Computed values

r²SCAN+rVV10 gives a Mo_Cu center in PtCu3 (Pm-3m, No. 221) (substituted fraction x = 1/24) (remark: doubtful: it includes the strain energy of another functional's geometry) a substitutional energy of 0.72 eV.

HSEsol predicts that BaPdS2 (110) (Cmcm, No. 63) (11.3 Å thick layer) has a calculated bandgap of 1.65 eV.

DFT (PBEsol) gives an Au_Pt center (site 3 of 5) in VPt12Pd3 (P4/mmm, No. 123) (dopant: Au, 8.33%) an electronic density of states near the Fermi level (within about 0.4 eV) of 1.316 states/eV per atom.

optPBE-vdW predicts that Nb3Ru (100) (Immm, No. 71) (9.6 Å thick layer) has a WF of 4.24 eV.

HISS gives La2Pd3Zn6 (10-10) (P-62m, No. 189) (19.8 Å thick layer) (remark: doubtful: it includes the strain energy of another functional's geometry) a surface formation energy of 1.09 J/m².

r²SCAN+rVV10 gives CoAuIn3 (11-20) (P3m1, No. 156) (6.7 Å thick layer) a WF of 4.45 eV.

DFT (r2SCAN) gives PbZn3S4 (P-43m, No. 215) a cell length a of 5.693 Å.

hybrid DFT (HSE06) predicts that KCNSe (010) (P2_1/c, No. 14) (7.5 Å thick layer) has a calculated direct gap E_g,dir of 4.657 eV.

HSE03 gives a V_Bi[0] center in Au3InSbBi (P2_1/m, No. 11) (periodic cell with 24 atoms) an electronic density of states near the Fermi level (within about 0.4 eV) of 0.360 states/eV per atom.

hybrid DFT (HSE06) predicts that a Ru_Ge center in rutile GeO2 (substituted fraction x = 1/8) has a substitutional energy of 1.94 eV.

vdW-DF-cx predicts that a neutral Al vacancy (6-fold site) in Mg2InAl3O8 (C2/m) (28-atom cell, from the pure elements) (remark: doubtful: it includes the strain energy of another functional's geometry) has an E_form of 12.15 eV.

v2-sregTM gives a V_W[0] center in LiYbW2O8 (P2/c, No. 13) (periodic cell with 48 atoms) an electronic density of states near the Fermi level (within about 0.4 eV) of 0.107 states/eV per atom.

hybrid DFT (HSE06) gives Sc6WSi7 (C2, No. 5) (pair in the middle configuration) (remark: doubtful: the average over energy may be far from the value at the Fermi level itself, and can even change the other way) an electronic density of states near the Fermi level (within about 0.4 eV) of 0.393 states/eV per atom.

DFT (r2SCAN) gives BaMoF6 (R-3, No. 148) a cell length a of 6.468 Å and a cell length c of 15.57 Å.

DFT (PBEsol) predicts that a Li_Cr center in L12 CrPt3 (substituted fraction x = 1/8) has a substitutional energy of -0.71 eV.

hybrid DFT (HSE06) predicts that Cs4Ga2H8ClF (I4/mmm) has an atomic volume of 24.2 A^3/atom.

SCAN predicts that Ba2SrRuSb2O6 (P-3m1, No. 164) has an electronic density of states near the Fermi level (within about 0.4 eV) of 0.282 states/eV per atom.

rVV10 gives an ultrathin sheet of ZrSe2 (R-3m, No. 166) (1L) a cleavage energy of 0.35 J/m².

WC predicts that SrAg2Zn (R-3m, No. 166) has an electronic density of states near the Fermi level (within about 0.2 eV) of 0.440 states/eV per atom and a ⟨v_F⟩ of 7.695 10⁵ m/s.

DFT (r2SCAN) predicts that a neutral Ga-on-Zn antisite (site 2 of 2) in Zn3GaO4 (I-42m) (32-atom cell) has an avg. 1NN radial relaxation around the defect (+ outward, − inward) of -0.058 Å and a maximum displacement of a host atom from its unrelaxed position of 0.058 Å.

r²SCAN+rVV10 predicts that L12 VPd3 (111) (8.9 Å thick layer) has a net magnetization of 0.45 μB/atom.

DFT-LDA gives ordered HgS0.4Te0.6 (100) (I-4m2, No. 119) (4.4 Å thick layer) (remark: doubtful: the cells may differ in a second way, such as a distortion that only some of them made, so their differences needn't come from the stated change) an ionization energy of 5.27 eV.

EV93 predicts that an ultrathin sheet of Sb2S3 (P2_1/m, No. 11) (2-layer slab) has an ionization energy of 4.73 eV.

optB88-vdW gives Cu2HfSe3 (P2_1/m, No. 11) a hole effective mass (harmonic mean over directions) of 0.370 mₑ.

r²SCAN+D3(BJ) predicts that an ultrathin sheet of ordered InSe0.5S0.5 (Pmn2_1, No. 31) (1L) has a formation energy of -0.66 eV per atom.

DFT (PBEsol) gives A15 Cr (111) (5.5 Å thick layer) an electronic density of states near the Fermi level (within about 0.2 eV) of 1.242 states/eV per atom.

GW (G0W0@r²SCAN) gives a Se_Ag center in orthorhombic AgAlO2 (substituted fraction x = 1/8) a calculated largest spacing between adjacent energy levels near the Fermi level of 1.851 eV and a calculated HOMO-LUMO gap of 1.851 eV. Experiment gives undoped AgAlO2 (orthorhombic β, Pna21) a band gap of 2.95 eV.

DFT (r2SCAN) predicts that a neutral Na-on-Mn antisite in Na2MnSnSe4 (P-4) (32-atom cell) has a calculated largest spacing between adjacent energy levels near the Fermi level of 1.112 eV and a calculated HOMO-LUMO gap of 0.269 eV.

DFT (PBEsol) gives an In_Ga center (site 1 of 3) in FeGa (R-3m, No. 166) (substituted fraction x = 1/13) an electronic density of states near the Fermi level (within about 0.4 eV) of 0.751 states/eV per atom, a spin polarisation near the Fermi level of -37.23 %, a net magnetic moment of the simulation cell (spin only) of 24.03 μB and a largest atomic spin magnetic moment of 2.147 μB.

r²SCAN+SOC gives an In_Sb[0] center (site 2 of 2) in ordered InAs0.25Sb0.75 (I-42m, No. 121) (32 atoms per supercell, pure elements as reference) (remark: doubtful: it includes the strain energy of another functional's geometry) an E_form of 1.13 eV.

HSEsol predicts that rhombohedral LaNiO3 has an electronic density of states near the Fermi level (within about 0.4 eV) of 0.086 states/eV per atom, a spin polarisation near the Fermi level of 100 % and a largest atomic spin magnetic moment of 1.156 μB.

r²SCAN+rVV10 predicts that an ultrathin sheet of MgGeF4 (P1, No. 1) (1L) (remark: doubtful) has an electron effective mass of 1.81 mₑ.